1. wurtzite gallium nitride (P6₃mc, hexagonal), Li-Fe pair (LiGa–FeGa), charge -2, spin 5/2, about Cs symmetry, nucleus: Ga with 4 N at 1.88 to 1.99 Å, 3.14 Å from the atom with the most spin, mean of 2 alike: hybrid DFT (HSE06) CQ(⁶⁹Ga) -19.0 MHz, η_EFG 0.43, Voronoi atomic spin population ρ 0.017 electrons, integrated s spin density inside the atomic PAW sphere 0.004 electrons, PAW-sphere p spin population of the atom 0.008 electrons, d-orbital spin population in the atom's PAW sphere 0.007 electrons